Simulation summary

tetragonal La$_2$MnIr$_4$As$_3$ (P-4m2) by SevenNet-l3i5 (machine-learned potential) (remark: not the ground state) => VRH shear modulus G 35.35 GPa, isotropic Young's modulus in the Voigt–Reuss–Hill (VRH) scheme 97.20 GPa, elastic tensor component C$_{11}$ 168.9 GPa, elastic tensor component C$_{12}$ 103.3 GPa, elastic tensor component C$_{13}$ 110.8 GPa, elastic tensor component C$_{33}$ 177.5 GPa
monoclinic PbCdSSe (Cm) by HSE06 => calculated smallest direct gap 1.823 eV